Calculated properties

* 4H hexagonal Ag, +3% [0001]/[11-20] shear strain: SCC-DFTB (tight binding) Fermi velocity averaged over the Fermi surface 11.08 10⁵ m/s, E_strained − E_unstrained 0.478 meV/atom, stress in shear 0.283 GPa
* body-centered cubic Mg: revPBE (remark: doubtful) Fermi velocity averaged over the Fermi surface 11.15 10⁵ m/s
* Mn3Pt (space group Pm-3m): DFT-LDA (remark: doubtful) Fermi velocity averaged over the Fermi surface 2.934 10⁵ m/s
* Sn2Sr (space group P6/mmm): SCAN (remark: doubtful) Fermi velocity averaged over the Fermi surface 7.314 10⁵ m/s
* Sb2CuSn (space group Fm-3m): GGA-PBE Fermi velocity averaged over the Fermi surface 9.258 10⁵ m/s
* hcp La: PW91 (remark: doubtful) Fermi velocity averaged over the Fermi surface 3.338 10⁵ m/s
* alpha-NiS: PBE+D2 (remark: doubtful) Fermi velocity averaged over the Fermi surface 3.367 10⁵ m/s
* Pt2AgNi (space group R-3m), lattice fixed to that of NiAgCu2: GGA-PBEsol Fermi velocity averaged over the Fermi surface 3.639 10⁵ m/s, spin polarization around the Fermi energy -54.65 %, maximum local spin moment 0.673 μ_B, isotropically averaged Drude plasma energy 6.587 eV, basal-plane Drude plasma energy ħω_p 7.405 eV, ħω_p,c 4.525 eV